Within GGA-PBEsol, TeZn (P6422) is found to have a lattice constant a of 4.262 Å and a lattice constant c of 9.577 Å.